Task: estimate the LDA (VWN) result for MgPd3 intermetallic (space group No. 139).
Answer: density of states N(E) averaged over approximately E_F ± 0.2 eV 0.687 states/eV per atom and avg. Fermi velocity v_F 2.806 10⁵ m/s